Simulation summary

Q: What does r2SCAN ΔSCF on r2SCAN+rVV10 geometries give for a surface Ir atom (bonded to 9 Ir, and to F of the adsorbate; 1.2 Å below the adsorbate-free surface's top heavy atom) beside adsorbed atomic F on (111) surface of iridium with 25% of its fcc hollows occupied by oxygen in a 2×2 superstructure (θ = 0.98 nm⁻²) (remark: its lab check passed, but had no case like this)?
A: The Ir 4f7/2 core-electron binding energy (CEBE) from EF on a scale anchored to one measured line is 60.80 eV, the Ir 4f7/2 binding energy shift relative to the substrate peak is 0.00 eV, the ΔBE_initial(Ir 4f7/2) vs. substrate peak is -0.02 eV and the ΔBE_final(Ir 4f7/2) vs. substrate peak is 0.02 eV.